wurtzite aluminum antimonide [P6$_{3}$mc], (11$\bar{2}$0)-oriented surface, 10.9 Å thin film; PET-OMAD-S (machine-learned potential); surface formation energy: 0.6 J/m²
AgAl [P$\bar{6}$m2], neutral aluminum self-interstitial, +0.8% biaxial strain in the (0001) plane, 36-atom supercell; PBEsol; density of states N(E) averaged over approximately E$_{F}$ ± 0.4 eV: 0.286 states/eV per atom
ZrGeSb [P4/nmm], (100) surface, 7.6 Å film; PBE (remark: doubtful); density of states N(E) averaged over approximately E$_{F}$ ± 0.2 eV: 0.579 states/eV per atom
NaInSe$_{2}$ [R$\bar{3}$m], neutral copper interstitial, supercell size: 28 atoms; PBEsol; maximum host-atom displacement: 0.679 Å